Simulation summary

We ran PBEsol on orthorhombic ordered Hg0.5Mg0.5Se (space group #36) and found that its hole effective mass (harmonic mean over directions) is 0.553 m₀.
We ran HSE06 on tetragonal Cs3MnO4 (cesium manganese oxide) (space group #121) and found that its largest atomic spin magnetic moment is 1.798 Bohr magnetons.